Y₄Ge₂N (space group I4/mmm) by r2SCAN meta-GGA -> density 5.35 g/cm³, energy above competing phases 100 meV/atom, cohesive energy 5.30 eV/atom, states at Fermi level 0.70 per eV per atom
LaPd₂Cu (space group Pnma) by r2SCAN meta-GGA -> density 9.22 g/cm³, energy above competing phases 21 meV/atom, cohesive energy 4.65 eV/atom, states at Fermi level 0.33 per eV per atom
Cu₂BeGeS₄ (space group I4̄2m) by r²SCAN+rVV10 -> density 4.12 g/cm³, energy above competing phases 24 meV/atom, cohesive energy 4.17 eV/atom
ordered Cd₀.₈Zn₀.₂Se (space group R3m) by r²SCAN+rVV10 -> density 5.56 g/cm³, energy above competing phases 18 meV/atom, cohesive energy 2.78 eV/atom
MgNi3B2 (space group P6422) by r2SCAN meta-GGA -> density 6.26 g/cm³, energy above competing phases -118 meV/atom, cohesive energy 5.07 eV/atom, states at Fermi level 0.21 per eV per atom
LuAuAl (space group P6̄2m) by DFT (PBEsol) -> density 11.35 g/cm³, energy above competing phases -79 meV/atom, states at Fermi level 0.52 per eV per atom
MgMnTi(PO4)3 (space group Cc) by r²SCAN+U -> density 3.17 g/cm³, energy above competing phases 24 meV/atom
RuRh₁₆Pt₇ (space group Cm) by r2SCAN meta-GGA -> density 15.22 g/cm³, energy above competing phases 5 meV/atom, cohesive energy 5.57 eV/atom, states at Fermi level 1.42 per eV per atom
CaLaAl₃O₇ (space group P2₁) by r2SCAN meta-GGA -> density 3.94 g/cm³, energy above competing phases 11 meV/atom, cohesive energy 6.49 eV/atom
ZrPdSn (space group F-43m) by r²SCAN+rVV10 -> density 8.26 g/cm³, energy above competing phases -143 meV/atom, cohesive energy 5.50 eV/atom [expt.: density = 8.32 g/cm³ (AgAsMg type, powder, X-ray density)]
SrPtSi (space group P2₁3) by r2SCAN meta-GGA -> density 7.48 g/cm³, energy above competing phases -153 meV/atom, cohesive energy 5.14 eV/atom, states at Fermi level 0.17 per eV per atom
C6I6 (space group P21/c) by r²SCAN+rVV10 -> density 4.63 g/cm³, energy above competing phases 460 meV/atom, cohesive energy 4.12 eV/atom